DFT results

LuCu2Al3 [P6/mmm] / HSE / computed VBM–CBM gap 0.00 eV
tetragonal cobalt distannide (CoSn<sub>2</sub>) [I4/mcm], -0.75% axial strain in the [001] direction / r²SCAN / mean strain normal to the load axis 0.168 %